Relaxed structures from a DFT study of the ligand transfer F* + CCl4 → Cl* + CFCl3, which hands Cl to the added Zr atom (originally bonded to 6 F) on β-ZrF4(100) with one added ZrF4 unit

They can include metastable forms and reference structures, such as a clean host or a free molecule. Learned potentials proposed many of the starting structures, and made any amorphous part.

A slab (CCl4F132Zr33), relaxed in r2SCAN+rVV10 with the first 54 atoms held:
170
Lattice="12.5928 0 0 3.1541 12.1914 0 0 0 30" pbc="T T F"
F 8.293 0.229 6.013
F 3.203 1.425 6
F 3.574 6.325 6.014
F 11.076 7.521 6
F 10.513 4.226 6.604
F 6.764 6.041 6.618
F 5.794 10.322 6.604
F 14.638 12.137 6.617
F 1.495 4.386 6.896
F 9.369 10.482 6.896
F 5.878 0.895 7.079
F 13.751 6.991 7.079
F 4.005 3.724 7.285
F 11.879 9.819 7.285
Zr 4.113 1.719 7.613
Zr 2.83 5.574 7.57
Zr 11.987 7.815 7.613
Zr 10.704 11.67 7.57
F 10.845 2.102 8.087
F 6.126 8.197 8.088
F 8.74 5.354 8.188
F 4.021 11.45 8.188
F 11.486 5.972 8.32
F 6.767 12.068 8.32
F 4.787 5.819 8.4
F 12.66 11.915 8.4
Zr 11.532 0.152 8.48
Zr 10.416 4.125 8.471
Zr 6.812 6.248 8.48
Zr 5.697 10.221 8.471
F 7.436 0.999 9.049
F 2.662 2.151 9
F 2.717 7.094 9.049
F 10.536 8.247 9.001
F 0.376 1.393 9.327
F 5.309 2.244 9.284
F 8.855 3.015 9.265
F 12.305 3.808 9.312
F 6.688 4.335 9.289
F 8.249 7.488 9.327
F 13.182 8.34 9.285
F 4.135 9.111 9.265
F 7.586 9.904 9.312
F 14.561 10.431 9.289
F 2.225 4.56 9.396
F 10.1 10.656 9.396
F 10.72 0.757 10.428
Zr 7.088 2.545 10.386
Zr 1.327 2.974 10.4
F 10.132 5.055 10.414
F 6.001 6.853 10.428
Zr 2.369 8.641 10.386
Zr 9.201 9.069 10.4
F 5.413 11.15 10.414
F 14.056 7.057 11.429
F 11.028 9.437 11.403
F 6.185 0.981 11.452
F 1.843 1.195 11.456
F 8.639 1.621 11.486
F 3.099 3.364 11.492
F 8.04 4.023 11.466
F 9.712 7.304 11.457
F 3.923 7.736 11.509
F 3.324 10.137 11.476
F 8.676 10.734 11.539
F 12.29 2.455 11.567
F 5.62 3.496 11.557
F 13.41 4.637 11.556
F 7.548 8.558 11.55
F 13.519 9.578 11.573
F 12.231 0.096 12.346
Zr 9.381 5.384 12.331
F 7.491 6.168 12.291
Zr 10.609 1.466 12.366
F 10.304 3.483 12.367
Zr 5.889 7.558 12.368
F 5.584 9.596 12.422
Zr 4.672 11.486 12.351
F 5.089 5.702 12.817
F 11.389 5.685 12.775
F 6.68 11.814 12.768
F 13.007 11.781 12.78
F 10.6 11.347 12.972
Zr 12.147 9.924 13.118
F 4.626 1.796 13.206
Zr 4.301 3.81 13.178
F 2.685 5.185 13.209
Zr 13.393 5.993 13.174
F 12.442 7.893 13.195
Zr 8.699 12.095 13.169
F 2.218 7.453 13.834
F 10.41 9.035 13.819
F 1.498 0.611 13.99
F 9.293 1.801 13.973
F 2.612 2.807 13.972
F 13.049 4.024 14.035
F 8.655 4.327 14.008
F 9.351 6.717 13.95
F 4.637 7.949 14.05
F 7.141 7.875 14.019
F 8.348 10.211 14.024
F 6.917 1.234 14.051
F 11.8 1.831 14.088
F 6.26 3.636 14.055
F 13.978 9.766 14.149
F 3.873 10.406 14.073
Zr 0.976 2.308 15.13
Zr 7.849 2.759 15.149
F 4.178 4.447 15.133
F 12.879 6.254 15.114
Zr 8.886 8.404 15.081
Zr 3.046 8.797 15.114
F 11.853 10.844 15.071
F 4.927 0.22 15.162
F 10.758 7.663 15.79
F 9.617 3.147 16.132
F 3.517 6.914 16.086
F 7.244 9.19 16.102
F 8.272 0.923 16.243
F 2.679 1.434 16.195
F 1.91 3.812 16.244
F 14.022 8.208 16.223
F 0.241 0.685 16.26
F 6.136 2.298 16.318
F 9.703 9.967 16.251
F 7.486 4.403 16.418
F 15.034 10.428 16.428
F 12.157 3.065 16.479
F 8.355 6.964 16.471
F 4.61 9.157 16.489
Zr 11.181 11.186 17.004
Zr 4.549 1.19 17.057
Zr 3.344 5.104 17.058
Zr 12.366 7.235 17.129
F 12.14 9.413 17.095
F 5.416 5.491 17.179
F 6.828 11.487 17.201
F 11.473 5.403 17.256
F 4.069 3.164 17.449
F 14.072 5.934 17.376
F 6.297 0.001 17.487
F 13.073 11.768 17.659
Zr 6.118 9.696 17.848
Zr 15.161 11.818 17.903
Zr 10.714 3.501 17.98
Zr 7.318 5.813 17.978
F 6.245 7.626 18.006
F 4.488 11.179 18.051
F 9.198 4.956 18.222
F 10.58 7.701 18.223
F 11.73 1.53 18.447
F 8.092 9.544 18.442
F 9.303 2.374 18.623
F 13.039 7.704 18.837
F 4.374 1.067 18.926
F 3.471 5.265 18.922
F 10.653 10.366 18.877
F 6.756 4.741 19.409
F 8.3 7.102 19.405
F 11.619 3.999 19.556
F 14.895 11.028 19.583
F 5.756 9.628 19.688
Zr 9.581 8.717 19.765
Cl 2.874 7.996 20.578
F 10.734 7.879 20.99
F 8.726 9.794 21.059
Cl 5.387 6.731 21.297
C 4.004 7.67 21.905
Cl 4.573 9.189 22.604
Cl 3.171 6.721 23.147

A slab (ClF131Zr33), relaxed in r2SCAN+rVV10 with the first 54 atoms held:
165
Lattice="12.5928 0 0 3.1541 12.1914 0 0 0 30" pbc="T T F"
F 8.293 0.229 6.013
F 3.203 1.425 6
F 3.574 6.325 6.014
F 11.076 7.521 6
F 10.513 4.226 6.604
F 6.764 6.041 6.618
F 5.794 10.322 6.604
F 14.638 12.137 6.618
F 1.495 4.386 6.896
F 9.369 10.482 6.896
F 5.878 0.895 7.079
F 13.751 6.991 7.079
F 4.005 3.724 7.285
F 11.879 9.819 7.285
Zr 4.113 1.719 7.613
Zr 2.83 5.574 7.57
Zr 11.987 7.815 7.613
Zr 10.704 11.67 7.57
F 10.845 2.102 8.087
F 6.126 8.197 8.088
F 8.74 5.354 8.188
F 4.021 11.45 8.188
F 11.486 5.972 8.32
F 6.767 12.068 8.32
F 4.787 5.819 8.4
F 12.66 11.915 8.4
Zr 11.532 0.152 8.48
Zr 10.416 4.125 8.471
Zr 6.812 6.248 8.48
Zr 5.697 10.221 8.471
F 7.436 0.999 9.049
F 2.662 2.151 9
F 2.717 7.094 9.049
F 10.536 8.247 9.001
F 0.376 1.393 9.327
F 5.309 2.244 9.284
F 8.855 3.015 9.265
F 12.305 3.808 9.312
F 6.688 4.335 9.289
F 8.249 7.488 9.327
F 13.182 8.34 9.285
F 4.135 9.111 9.265
F 7.586 9.904 9.312
F 14.561 10.431 9.289
F 2.225 4.56 9.396
F 10.1 10.656 9.396
F 10.72 0.757 10.428
Zr 7.088 2.545 10.386
Zr 1.327 2.974 10.4
F 10.132 5.055 10.414
F 6.001 6.853 10.428
Zr 2.369 8.641 10.386
Zr 9.201 9.069 10.4
F 5.413 11.15 10.414
F 14.101 7.039 11.434
F 9.703 7.287 11.422
F 6.197 0.977 11.467
F 1.836 1.19 11.459
F 8.638 1.636 11.484
F 3.105 3.347 11.48
F 5.612 3.484 11.544
F 8.024 4.048 11.466
F 3.929 7.752 11.511
F 7.55 8.561 11.54
F 10.964 9.42 11.495
F 13.499 9.591 11.541
F 3.31 10.151 11.478
F 8.665 10.754 11.525
F 12.283 2.454 11.557
F 13.416 4.619 11.587
Zr 9.386 5.393 12.33
F 12.218 0.098 12.381
Zr 10.609 1.47 12.361
F 10.289 3.485 12.363
F 7.495 6.191 12.36
Zr 5.893 7.563 12.37
F 5.572 9.595 12.401
Zr 4.668 11.486 12.354
F 12.98 11.787 12.741
F 5.084 5.697 12.79
F 11.398 5.667 12.751
F 6.675 11.791 12.798
F 12.474 7.888 13.072
Zr 12.181 9.921 13.149
F 10.581 11.275 13.056
F 4.626 1.789 13.231
Zr 4.299 3.806 13.16
F 2.686 5.18 13.19
Zr 13.387 6.005 13.195
Zr 8.699 12.074 13.171
F 9.44 6.806 13.894
F 2.21 7.403 13.906
F 1.487 0.616 13.991
F 6.93 1.215 14.026
F 9.305 1.8 13.967
F 2.591 2.811 13.958
F 6.281 3.65 14.015
F 8.668 4.37 14.03
F 4.626 7.928 14.045
F 7.109 7.999 14.016
F 8.422 10.121 13.987
F 11.817 1.901 14.071
F 13.073 4.114 14.14
F 10.642 8.978 14.142
F 14.042 9.753 14.101
F 3.91 10.403 14.082
F 4.909 0.135 15.144
Zr 0.976 2.307 15.143
Zr 7.846 2.759 15.126
F 4.178 4.457 15.108
F 12.658 6.412 15.103
Zr 8.873 8.373 15.13
Zr 3.084 8.797 15.133
F 12.005 10.934 15.08
F 7.983 6.684 15.987
F 9.641 3.18 16.096
F 3.549 6.965 16.143
F 0.194 0.694 16.241
F 8.279 0.985 16.25
F 2.668 1.376 16.187
F 6.042 2.253 16.17
F 14.013 8.237 16.167
F 9.694 10.091 16.181
F 1.963 3.737 16.282
F 10.417 7.585 16.274
F 7.436 9.096 16.419
F 15.086 10.409 16.439
F 12.176 3.093 16.509
F 7.431 4.216 16.526
F 4.709 9.208 16.473
Zr 4.534 1.161 17.039
Zr 3.376 5.095 17.037
F 12.053 9.356 17.036
Zr 11.181 11.227 16.954
F 5.421 5.516 17.105
F 14.07 5.889 17.206
Zr 12.437 7.257 17.194
F 6.876 11.418 17.225
F 11.527 5.442 17.42
F 6.309 0.086 17.469
F 4.105 3.162 17.454
F 13.09 11.726 17.645
Zr 7.34 5.861 17.845
Zr 15.164 11.815 17.91
Zr 10.695 3.493 17.98
Zr 6.074 9.698 17.984
F 4.524 11.254 18.03
F 6.167 7.644 18.124
F 9.175 4.921 18.198
F 8.609 7.396 18.366
F 11.739 1.519 18.459
F 9.3 2.32 18.567
F 13.475 7.789 18.684
F 10.584 10.432 18.726
F 4.318 1.058 18.911
F 3.448 5.332 18.893
F 11.031 7.674 18.868
F 7.951 9.797 19.022
F 6.77 5.107 19.466
F 11.519 3.934 19.62
F 14.951 10.972 19.568
F 5.406 9.575 19.734
Zr 9.585 8.741 19.773
F 10.552 9.559 21.162
Cl 8.393 7.446 21.322

A slab (CCl4F132Zr33), relaxed in r2SCAN+rVV10 with the first 54 atoms held:
170
Lattice="12.5928 0 0 3.1541 12.1914 0 0 0 30" pbc="T T F"
F 8.293 0.229 6.013
F 3.203 1.425 6
F 3.574 6.325 6.014
F 11.076 7.521 6
F 10.513 4.226 6.604
F 6.764 6.041 6.618
F 5.794 10.322 6.604
F 14.638 12.137 6.617
F 1.495 4.386 6.896
F 9.369 10.482 6.896
F 5.878 0.895 7.079
F 13.751 6.991 7.079
F 4.005 3.724 7.285
F 11.879 9.819 7.285
Zr 4.113 1.719 7.613
Zr 2.83 5.574 7.57
Zr 11.987 7.815 7.613
Zr 10.704 11.67 7.57
F 10.845 2.102 8.087
F 6.126 8.197 8.088
F 8.74 5.354 8.188
F 4.021 11.45 8.188
F 11.486 5.972 8.32
F 6.767 12.068 8.32
F 4.787 5.819 8.4
F 12.66 11.915 8.4
Zr 11.532 0.152 8.48
Zr 10.416 4.125 8.471
Zr 6.812 6.248 8.48
Zr 5.697 10.221 8.471
F 7.436 0.999 9.049
F 2.662 2.151 9
F 2.717 7.094 9.049
F 10.536 8.247 9.001
F 0.376 1.393 9.327
F 5.309 2.244 9.284
F 8.855 3.015 9.265
F 12.305 3.808 9.312
F 6.688 4.335 9.289
F 8.249 7.488 9.327
F 13.182 8.34 9.285
F 4.135 9.111 9.265
F 7.586 9.904 9.312
F 14.561 10.431 9.289
F 2.225 4.56 9.396
F 10.1 10.656 9.396
F 10.72 0.757 10.428
Zr 7.088 2.545 10.386
Zr 1.327 2.974 10.4
F 10.132 5.055 10.414
F 6.001 6.853 10.428
Zr 2.369 8.641 10.386
Zr 9.201 9.069 10.4
F 5.413 11.15 10.414
F 14.054 7.056 11.429
F 11.029 9.438 11.401
F 6.19 0.979 11.452
F 1.843 1.196 11.457
F 8.64 1.623 11.485
F 3.098 3.366 11.493
F 8.04 4.026 11.463
F 9.712 7.304 11.458
F 3.921 7.736 11.509
F 7.547 8.558 11.549
F 3.322 10.139 11.474
F 8.678 10.73 11.546
F 12.289 2.455 11.566
F 5.622 3.498 11.555
F 13.41 4.636 11.557
F 13.519 9.576 11.576
F 12.231 0.097 12.349
Zr 9.381 5.384 12.331
F 7.49 6.169 12.295
Zr 10.609 1.465 12.366
F 10.303 3.483 12.37
Zr 5.89 7.559 12.368
F 5.584 9.596 12.418
Zr 4.673 11.487 12.351
F 5.088 5.703 12.818
F 11.389 5.683 12.776
F 6.68 11.812 12.768
F 13.008 11.779 12.783
F 10.601 11.348 12.978
Zr 12.143 9.923 13.119
F 4.626 1.796 13.19
Zr 4.302 3.81 13.177
F 2.684 5.184 13.215
Zr 13.392 5.993 13.174
F 12.438 7.893 13.198
Zr 8.698 12.096 13.172
F 2.215 7.456 13.829
F 10.4 9.033 13.809
F 1.501 0.61 13.993
F 9.287 1.795 13.968
F 2.621 2.801 13.977
F 13.051 4.02 14.036
F 8.645 4.326 14.002
F 9.352 6.713 13.954
F 4.638 7.95 14.047
F 7.145 7.886 14.019
F 8.351 10.223 14.042
F 6.91 1.229 14.062
F 11.799 1.836 14.089
F 6.26 3.629 14.056
F 13.976 9.767 14.15
F 3.874 10.404 14.068
Zr 0.979 2.309 15.131
F 4.182 4.445 15.131
F 12.88 6.249 15.113
Zr 8.889 8.403 15.085
Zr 3.044 8.797 15.109
F 11.844 10.825 15.085
F 4.9 0.24 15.16
Zr 7.853 2.756 15.151
F 10.769 7.667 15.784
F 9.641 3.165 16.095
F 3.513 6.916 16.069
F 7.251 9.187 16.114
F 0.226 0.688 16.249
F 8.268 0.925 16.241
F 2.669 1.434 16.219
F 1.92 3.815 16.237
F 14.016 8.211 16.227
F 6.128 2.305 16.321
F 9.707 9.957 16.265
F 7.499 4.386 16.431
F 15.057 10.423 16.412
F 12.174 3.062 16.5
F 8.36 6.956 16.465
F 4.619 9.149 16.486
Zr 11.182 11.185 17.017
Zr 4.549 1.2 17.062
Zr 3.353 5.115 17.051
F 5.431 5.499 17.138
Zr 12.363 7.23 17.134
F 12.139 9.411 17.137
F 6.854 11.491 17.232
F 11.468 5.396 17.268
F 14.076 5.929 17.365
F 6.291 -0.001 17.467
F 4.062 3.178 17.474
F 13.1 11.764 17.586
Zr 6.112 9.697 17.848
Zr 15.168 11.809 17.892
Zr 10.704 3.489 17.969
Zr 7.32 5.809 17.979
F 6.26 7.62 18.012
F 4.514 11.217 18.015
F 9.191 4.942 18.239
F 10.543 7.7 18.209
F 11.713 1.512 18.466
F 9.263 2.357 18.526
F 8.07 9.546 18.478
F 4.411 1.094 18.941
F 3.512 5.369 18.905
F 13.005 7.644 18.859
F 10.613 10.356 18.883
F 6.704 4.772 19.413
F 8.319 7.088 19.411
F 14.929 10.911 19.52
F 11.558 3.967 19.581
F 5.626 9.562 19.658
Zr 9.586 8.705 19.772
F 9.272 0.054 20.145
Cl 7.007 1.092 20.607
F 10.857 7.938 20.919
C 8.61 0.619 21.182
Cl 8.444 9.828 21.492
Cl 9.533 2.018 21.725
Cl 11.638 11.601 22.456

A slab (CCl4F132Zr33), relaxed in r2SCAN+rVV10 with the first 54 atoms held:
170
Lattice="12.5928 0 0 3.1541 12.1914 0 0 0 30" pbc="T T F"
F 8.293 0.229 6.013
F 3.203 1.425 6
F 3.574 6.325 6.014
F 11.076 7.521 6
F 10.513 4.226 6.604
F 6.764 6.041 6.618
F 5.794 10.322 6.604
F 14.638 12.137 6.617
F 1.495 4.386 6.896
F 9.369 10.482 6.896
F 5.878 0.895 7.079
F 13.751 6.991 7.079
F 4.005 3.724 7.285
F 11.879 9.819 7.285
Zr 4.113 1.719 7.613
Zr 2.83 5.574 7.57
Zr 11.987 7.815 7.613
Zr 10.704 11.67 7.57
F 10.845 2.102 8.087
F 6.126 8.197 8.088
F 8.74 5.354 8.188
F 4.021 11.45 8.188
F 11.486 5.972 8.32
F 6.767 12.068 8.32
F 4.787 5.819 8.4
F 12.66 11.915 8.4
Zr 11.532 0.152 8.48
Zr 10.416 4.125 8.471
Zr 6.812 6.248 8.48
Zr 5.697 10.221 8.471
F 7.436 0.999 9.049
F 2.662 2.151 9
F 2.717 7.094 9.049
F 10.536 8.247 9.001
F 0.376 1.393 9.327
F 5.309 2.244 9.284
F 8.855 3.015 9.265
F 12.305 3.808 9.312
F 6.688 4.335 9.289
F 8.249 7.488 9.327
F 13.182 8.34 9.285
F 4.135 9.111 9.265
F 7.586 9.904 9.312
F 14.561 10.431 9.289
F 2.225 4.56 9.396
F 10.1 10.656 9.396
F 10.72 0.757 10.428
Zr 7.088 2.545 10.386
Zr 1.327 2.974 10.4
F 10.132 5.055 10.414
F 6.001 6.853 10.428
Zr 2.369 8.641 10.386
Zr 9.201 9.069 10.4
F 5.413 11.15 10.414
F 6.188 0.976 11.448
F 14.057 7.058 11.431
F 11.025 9.44 11.408
F 1.843 1.195 11.456
F 8.638 1.623 11.486
F 3.1 3.365 11.489
F 8.038 4.027 11.466
F 9.711 7.303 11.455
F 3.923 7.737 11.51
F 3.322 10.138 11.476
F 8.677 10.731 11.544
F 12.288 2.455 11.565
F 5.621 3.496 11.553
F 13.411 4.635 11.558
F 7.548 8.557 11.552
F 13.517 9.579 11.573
F 12.229 0.096 12.348
Zr 9.382 5.384 12.331
F 7.49 6.17 12.302
Zr 10.608 1.466 12.365
F 10.302 3.484 12.368
Zr 5.889 7.559 12.37
F 5.583 9.595 12.419
Zr 4.671 11.486 12.351
F 5.086 5.703 12.812
F 11.39 5.685 12.769
F 6.679 11.811 12.767
F 13.004 11.782 12.782
F 10.599 11.344 12.99
Zr 12.149 9.924 13.122
F 4.624 1.796 13.19
Zr 4.301 3.81 13.174
F 2.684 5.185 13.21
Zr 13.392 5.994 13.176
F 12.442 7.895 13.194
Zr 8.698 12.095 13.166
F 2.216 7.45 13.84
F 10.413 9.033 13.825
F 9.36 6.719 13.948
F 1.497 0.612 13.987
F 6.915 1.24 14.041
F 9.293 1.8 13.973
F 2.615 2.806 13.97
F 6.259 3.638 14.05
F 13.052 4.027 14.038
F 8.655 4.328 14.011
F 4.636 7.947 14.05
F 7.14 7.887 14.027
F 8.346 10.213 14.038
F 11.799 1.839 14.083
F 13.988 9.768 14.143
F 3.878 10.404 14.074
F 4.919 0.236 15.148
Zr 0.975 2.309 15.127
Zr 7.845 2.756 15.147
F 4.181 4.451 15.13
F 12.859 6.256 15.11
Zr 8.891 8.402 15.084
Zr 3.047 8.797 15.117
F 11.864 10.821 15.089
F 10.749 7.674 15.817
F 9.616 3.138 16.132
F 3.515 6.924 16.086
F 0.217 0.686 16.24
F 8.263 0.916 16.237
F 2.67 1.432 16.191
F 1.924 3.801 16.243
F 14.007 8.212 16.218
F 7.285 9.159 16.16
F 6.125 2.297 16.307
F 9.699 9.976 16.261
F 7.478 4.384 16.424
F 8.365 6.927 16.444
F 15.046 10.419 16.427
F 12.163 3.065 16.486
F 4.63 9.161 16.489
Zr 4.535 1.186 17.049
Zr 11.176 11.188 17.016
Zr 3.355 5.108 17.053
Zr 12.367 7.224 17.142
F 12.126 9.407 17.145
F 6.839 11.467 17.138
F 5.426 5.519 17.154
F 11.462 5.394 17.27
F 14.074 5.917 17.344
F 6.282 0.024 17.493
F 4.08 3.173 17.464
F 13.079 11.766 17.659
Zr 6.111 9.713 17.865
Zr 15.168 11.815 17.897
Zr 10.713 3.477 17.982
Zr 7.329 5.817 17.966
F 6.287 7.642 18.028
F 4.516 11.234 18.011
F 9.175 4.894 18.237
F 10.567 7.664 18.266
F 11.758 1.524 18.462
F 9.321 2.316 18.61
F 8.065 9.656 18.571
F 13.057 7.64 18.845
F 4.223 1.034 18.901
F 3.493 5.341 18.91
F 10.601 10.39 18.863
F 8.374 7.071 19.341
F 6.701 4.837 19.44
F 11.586 3.987 19.574
F 14.947 10.966 19.552
F 5.579 9.577 19.66
Zr 9.59 8.723 19.777
F 9.372 12.085 20.48
F 11.102 8.389 20.834
Cl 6.523 2.369 20.879
C 6.197 0.76 21.519
Cl 8.253 9.202 21.645
Cl 4.608 0.69 22.273
Cl 7.456 0.263 22.654
